compound, system, method, remark, "ε(0/-2) − E_VBM, a-InGaZn4O7 [eV]", energy from the 0/-2 transition level up to the amorphous InGaZn4O7 CBM [eV], "ε(0/-2) − E_VBM, a-HfO2 [eV]", energy from the 0/-2 transition level up to the amorphous HfO2 CBM [eV]
Zn on Hf's site near the interface of amorphous HfO2 on amorphous InGaZn4O7, "1.0 Å into the amorphous HfO2 from interface 2, at a site bonded to 7 O", HSE06 hybrid DFT, one site in one model; involves a charge at which the stack's own anions bond to each other; not converged with the cell's size; this method missed its lab check, 1.84, 0.63, 1.83, 3.72